formula, space group, case, functional, result
cubic intermetallic ZrCoRuSn, "F-43m, no. 216", Mössbauer hyperfine parameters of 119Sn, r²SCAN, Sn isomer shift δ (vs. CaSnO3 or SnO2) 1.23 mm/s; Mössbauer quadrupole splitting of tin -0.01 mm/s; zz component of the Sn electric-field-gradient tensor in its principal axis system 0.123 ×10²¹ V/m²; EFG asymmetry (Sn) 0.00
Cs2KSn2Br7, I4/mmm, -, r²SCAN + spin-orbit coupling, spin splitting ΔEVB 0.00 meV; coefficient α of the SOC-induced valence-band spin splitting 0.00 eV Å; spin splitting ΔCB 0.00 meV; CB spin-splitting coefficient α 0.00 eV Å